Mo5Pd (space group #65), using the Nb5Pd cell parameters by optPBE-vdW -> density of states within about 0.2 eV of the Fermi energy 1.096 states/eV per atom
Co2Se3 (space group #11), +1% axial strain along [001] at fixed cross-section by AM05 -> density of states within about 0.2 eV of the Fermi energy 0.756 states/eV per atom
MoFe2Ni5 (space group #139) by DFT-PBEsol (remark: doubtful) -> density of states within about 0.2 eV of the Fermi energy 1.005 states/eV per atom, spin polarization around the Fermi energy -53.22 %, Hill-averaged shear modulus GH 102.2 GPa, Hill-averaged Young's modulus 266.9 GPa, C11 387.3 GPa, C12 111.0 GPa
Ti2Sn (space group #194), applied [1-100]–[0001] shear of +2.4% by DFT (LDA) (remark: doubtful: the average over energy may be far from the value at the Fermi level itself, and can even change the other way) -> density of states within about 0.2 eV of the Fermi energy 0.669 states/eV per atom
Ir4N (space group #221) by TM -> density of states within about 0.2 eV of the Fermi energy 1.429 states/eV per atom
TbCuAs2 (space group #129), +1.5% biaxial strain parallel to (001), zero out-of-plane strain by DFT-r2SCAN -> density of states within about 0.2 eV of the Fermi energy 1.244 states/eV per atom, spin polarization around the Fermi energy -77.72 %, highest spin magnetic moment among all atomic sites 5.978 Bohr magnetons, energy difference ΔE with respect to the unstrained lattice 5.823 meV atom⁻¹, mean in-plane stress (negative in compression) 3.178 GPa
Ag2Se3 (space group #71), using the Ag2Te3 cell parameters by DFT-r2SCAN -> density of states within about 0.2 eV of the Fermi energy 0.572 states/eV per atom
La2FeRhGe4 (space group #38), (010)-plane biaxial strain: -0.75% by DFT-PBEsol (remark: doubtful: the average over energy may be far from the value at the Fermi level itself, and can even change the other way) -> density of states within about 0.2 eV of the Fermi energy 0.482 states/eV per atom
ZrAgGe (space group #139) by DFT-HSE06 -> density of states within about 0.2 eV of the Fermi energy 0.229 states/eV per atom
Heusler-type Mn3Si, (001)-plane biaxial strain: +0.5% by DFT-r2SCAN -> density of states within about 0.2 eV of the Fermi energy 0.572 states/eV per atom, mean Fermi speed 2.634 10⁵ m/s, spin polarization around the Fermi energy 59.88 %, highest spin magnetic moment among all atomic sites 2.872 Bohr magnetons [experiment: unstrained Mn3Si (Heusler type, Fm-3m): ordered moment = 0.2 μB (for Mn, Mn II site, approximate)]
CrAu3 (space group #221), +2% biaxial strain parallel to (001), zero out-of-plane strain by DFT-HSE06 -> density of states within about 0.2 eV of the Fermi energy 0.245 states/eV per atom, spin polarization around the Fermi energy -33.82 %, highest spin magnetic moment among all atomic sites 4.193 Bohr magnetons
Sr2RhNiSi2 (space group P-4m2) by SCAN -> density of states within about 0.2 eV of the Fermi energy 0.628 states/eV per atom
Mn2CoInN (space group P4/mmm), +1% biaxial strain in the (001) plane by DFT-PBEsol -> density of states within about 0.2 eV of the Fermi energy 0.965 states/eV per atom, spin polarization around the Fermi energy -15.46 %, highest spin magnetic moment among all atomic sites 1.625 Bohr magnetons, energy difference ΔE with respect to the unstrained lattice 2.933 meV atom⁻¹, mean in-plane stress (negative in compression) 4.080 GPa
MnIrO4 (space group #10), (100)-plane biaxial strain: +2% by DFT (LDA) -> density of states within about 0.2 eV of the Fermi energy 0.510 states/eV per atom, spin polarization around the Fermi energy 29.71 %, highest spin magnetic moment among all atomic sites 2.731 Bohr magnetons
Zr2MoGe2Si4 (space group #21) by DFT-PBEsol -> density of states within about 0.2 eV of the Fermi energy 0.269 states/eV per atom
ScTiPd6 (space group P4/mmm) by TPSS (remark: doubtful) -> density of states within about 0.2 eV of the Fermi energy 0.534 states/eV per atom